DFT results

Chevrel-phase YMo6S8 (R-3), neutral Y antisite on the Mo site, supercell size: 30 atoms, reference: pure elements by PET-MAD-S 1.6 (machine-learned potential) -> formation energy -1.0 eV
KBaCoH6 (F-43m), substitutional Eu impurity at the K site, sublattice concentration 1/8 by r²SCAN (remark: doubtful) -> net spin moment of the cell 7.25 μB, largest spin moment on one atom 6.532 μB